DFT results

HSE06 band edges on the r²SCAN+rVV10 line-up predicts that a shorted capacitor of wurtzite Al0.67Sc0.33N (0001) between Mo(110) electrodes (8 cation planes thick, ordered alloy with zigzag chains of the rarer cation, at +2% biaxial strain, bcc Mo strained to fit the film, abrupt single-domain model) (remark: this method missed its lab check; the electrode is strained by up to 5.7%) has an n-type Schottky barrier with polarisation pointing away from the interface of 1.10 eV, an n-type SBH (polarization into the interface) of 1.35 eV, a hole SBH at the interface on the tail side of the polarization vector of 2.60 eV and a hole barrier height for polarization directed toward the interface of 2.36 eV.
DFT (r2SCAN) gives interstitial Li at the P core of the perfect 60° dislocation in GaP [F-43m] (Burgers vector 1/2⟨110⟩, line along ⟨110⟩, glide plane (111), core structure: glide set, with a 5/7 ring and a single period, one defect per 15.4 Å of line) a dNN(Li), bulk, q = +1 of 2.39 Å and a Lowdin charge of Li, bulk defect in charge state +1 of 0.77 e.
LAK with a full core hole on r²SCAN geometries gives an O atom (neighbours Zn at 1.96 Å (which has 4 O), Zn at 2.09 Å (4 O), In at 2.11 Å (5 O), In at 2.30 Å (5 O)) in low-density a-InGaZnO4 model with ρ = 5.53 g·cm⁻³ (quenched, defect-free, sample ID 7, 1 eV broadening applied, energy calibrant: measured ZnO peak) (remark: such values missed their lab check; a learned potential made the glass) an O K-edge onset energy (σ = 0.25 Mb) of 531.66 eV, a center of mass of the O K-edge XAS spectrum between 528 and 548 eV of 538.01 eV, a X-ray absorption peak energy Ep (O K edge, 1st of 3 peaks) of 534.1 eV, a hν at the 2nd of 3 O K-edge absorption maxima of 537.4 eV and a position of the 3rd of 3 oxygen K-edge X-ray absorption peaks of 545.1 eV.
ωB97X-D3(BJ) predicts that the reactant complex of the gas-phase protolysis AlH(CH3)2 + H2O2 → AlH(CH3)(OOH) + CH4 (singlet) has a distance between the H and C atoms that become bonded in the reaction of 2.93 Å and a H–C Mayer BO (bond made in the reaction) of 0.00.
DFT (r2SCAN) predicts that an O vacancy with added Cl near the interface of orthorhombic Hf0.5Zr0.5O2(100) on amorphous Al2O3 (0.0 Å into the amorphous Al2O3 from interface 1) (remark: one site in one model; a lower electronic state wasn't relaxed; not checked against measurements) has an energy released on binding a free Cl atom, with the defect in charge state -2 both before and after of 2.74 eV.
DFT (r2SCAN) predicts that the beryllium-phosphorus pair (Be_Ga–P_N) in wurtzite GaN (charge +1, C1 symmetry, local vibrational mode: the 5th highest of 8, mostly of atoms other than the defect's Be, in a phonon gap) has a fraction of the mode's kinetic energy on a P atom 2.14 Å from the defect's Be atom of 0.64, a modal KE fraction (nearby Ga, higher value of 2) of 0.09, a fraction of the mode's kinetic energy on a nearby Ga atom (smaller contribution of 2 such atoms) of 0.07, a KE(defect Be)/KE(mode) of 0.05, a mode kinetic energy fraction on N at 1.68 Å from the defect Be atom (higher value of 2 such neighbors) of 0.04 and a fraction of the mode's kinetic energy on an N atom 1.68 Å from the defect's Be (smaller fraction of 2 such atoms) of 0.03.
r²SCAN+rVV10 predicts that defective SrHfO3 in the perovskite structure with 1 O vacancy and 2 Hf-site In per 8 f.u. (lowest in energy of the configurations tested, no applied stress, space group Pm, referred to pseudocubic axes a ≤ b ≤ c) (remark: not checked against measurements; includes local shifts around the defects) has a mean Hf polar displacement along the a axis of 0.000 Å, a mean Hf polar displacement along the b axis of 0.022 Å, a site-averaged Hf polar displacement δc of 0.023 Å and a P_ionic from formal oxidation states of 2.8 μC/cm².
DFT (r2SCAN) predicts that interstitial F at the Si-terminated NiSi2(111)–Ta-terminated WC-type TaN(0001) coincidence boundary (minimum-energy site, areal solute density 1/0.88 nm⁻², commensurate 7:12 surface cells, θ = 10.9°, ε(TaN) = -1%, -1%) (remark: an idealized interface, with no sites tried inside the TaN) has a distance between the fluorine solute and its closest tantalum neighbor of 2.05 Å, a distance between the fluorine solute and its closest nickel neighbor of 2.42 Å, a distance between the fluorine solute and its closest nitrogen neighbor of 2.60 Å, a distance between the fluorine solute and its closest silicon neighbor of 2.62 Å, a q_Bader of the F solute of -0.80 e and a Voronoi polyhedral volume of the F solute atom of 11.9 Å³.
LDA on PBEsol geometries gives antisite disorder in Al3Ti [I4/mmm] (D0₂₂, long-range order parameter S = 0.00 (S = 1 fully ordered, S = 0 random), ferromagnetic starting moments) (remark: a cell changed shape, which a film might not allow; relaxed without spin) an average magnitude of the atomic magnetic moments of 0.00 Bohr magnetons and a highest absolute value of the atom-resolved magnetic moments mi of 0.00 Bohr magnetons.
DFT (r2SCAN) predicts that the aluminum-vacancy pair (Al_Zn–v_Te) in ZnTe [F-43m] (charge +1, Cs symmetry, local vibrational mode: the 4th highest of 4, mostly of atoms other than the defect's Al, in a phonon gap) (remark: its lab check passed, but had no case like this; the structure may be metastable in r2SCAN) has a harmonic vibrational frequency of 146 cm⁻¹.
harmonic transition-state theory on optB88-vdW//rev-vdW-DF2 gives the reaction CH2* → CH* + H* on Al-terminated Ni2Al3(10-11) (remark: the same calculation in rev-vdW-DF2 missed its lab check on barriers) a decadic logarithm of the forward rate coefficient in s⁻¹ at 200 °C of 1.0, a decadic logarithm of the forward rate coefficient in s⁻¹ at 300 °C of 3.1, a decadic logarithm of the forward rate coefficient in s⁻¹ at 400 °C of 4.6 and a common logarithm of the rate constant of the back reaction in s⁻¹ per site, at 300 °C and unit coverages of -3.2.
DFT (r2SCAN) gives an added Ga atom in a-La2O3 (charge: +3, configurational average over supercells) (remark: a learned potential made the glass) a Bader charge of gallium (Ga) at the beginning of the diffusion hop of 1.85 e, a net spin moment at the start of migration of 0.0 Bohr magnetons, a distance from Ga to its nearest atom at the start of migration of 1.83 Å and an elastic strain energy of the glass network at the start of migration of 4.83 eV.